crystal, symmetry, method, RI (long-wavelength limit), ε∞, optical constant n at 589 nm, optical birefringence (λ → ∞), birefringence (λ = 589 nm), energy at which direct absorption first reaches 1 per micrometre [eV]
BiMgO₃, "P2₁/c, #14", r2SCAN shifted to the HSE06 gap, 2.29, 5.25, 2.51, 0.159, 0.293, 2.74